1. gaseous IrCp(CO)(thf)⁻, doublet, in loosely held pieces, anion of: carbonyl(cyclopentadienyl)(tetrahydrofuran)iridium: ωB97X-D3(BJ) Hirshfeld partial charge on iridium -0.11 e, Hirshfeld spin population on the Ir atom 0.69